{"formula": "MnFeGe2", "sg": "#4", "case": "(001) slab", "xc": "r2SCAN", "surface formation energy [J m⁻²]": 1.03}
{"formula": "ZnSi2Te", "sg": "#122", "xc": "HSE06+D3", "total magnetic moment per atom [μB per atom]": 0.00}
{"formula": "In2Ga2GeSiAs4", "sg": "#44", "case": "donors: 10, acceptors: 10, bias: 0.3", "xc": "Kwant, on bands from HSE06 with spin-orbit coupling", "tunnel current density J_tun at a reverse voltage of 0.3 V [log₁₀ of A/cm²]": 6.7, "zero-bias specific tunnel resistance [log₁₀ of Ω cm²]": -7, "peak forward tunneling current density [log₁₀ of A/cm²]": 5.9}
{"formula": "NF3", "sg": "R3m", "case": "(11-20) surface", "xc": "r²SCAN+rVV10", "ionization potential [eV]": 8.64}
{"formula": "MgTa3N4", "sg": "#194", "xc": "r2SCAN", "G-modulus [GPa]": 203, "Young's modulus E [GPa]": 496}
{"formula": "AgGaSi2P4", "sg": "#7", "xc": "r²SCAN+rVV10", "crystal density [g/cc]": 3.82, "E_hull (compound itself excluded from the hull) [meV atom⁻¹]": -8, "cohesive energy E_c [eV/atom]": 4.00}
{"formula": "Pd3GeO8", "sg": "#166", "case": "temperature: 300", "xc": "r2SCAN", "κ_L,c(300 K) from DFT (r2SCAN) + phonon BTE [W/(m·K)]": 55.52, "r2SCAN gain in phonon thermal conductivity at room temperature with all elements monoisotopic [%]": 7.3}
{"formula": "Ga2Rh4O9", "sg": "#165", "case": "temperature: 300", "xc": "r2SCAN", "lattice contribution to the thermal conductivity at room temperature, maximized over direction (Boltzmann equation, r2SCAN functional) [W/(m·K)]": 26.49, "isotropic average of the lattice thermal conductivity tensor at room temperature without isotopic disorder (phonon Boltzmann equation, r2SCAN meta-GGA) [W/(m·K)]": 25.40, "r2SCAN BTE 4ph share of heat-carrying phonon scattering at room temperature [%]": 3.2, "thermal-conductivity-weighted median phonon mean free path at room temperature from r2SCAN BTE calculations [nm]": 159.1, "lattice thermal conductivity κ_a at room temperature from r2SCAN BTE calculations [W/(m·K)]": 26.49, "lattice thermal conductivity along the b axis at room temperature (BTE, r2SCAN) [W/(m·K)]": 26.49}
{"formula": "Hf8O15", "sg": "#1", "xc": "r2SCAN", "G-modulus [GPa]": 94, "Young's modulus E [GPa]": 237}
{"formula": "Eu3Ta2O8", "sg": "#88", "xc": "r2SCAN", "largest site-resolved magnetic moment [μ_B]": 6.74, "magnetization [T]": 1.33, "lowest energy among non-FM spin configurations, referenced to FM [meV per magnetic atom]": 2}
{"formula": "Sc2TlC", "sg": "#166", "xc": "r2SCAN", "volume per atom [A^3/atom]": 18.6}
{"formula": "WCoB", "sg": "#62", "case": "gap: HSE06, wavelength: 365, period: 100, width: 30, height: 150", "xc": "PBEsol, with independent particles", "n_film(365 nm)": 3.19, "extinction coefficient k of the film at 365 nm": 3.06}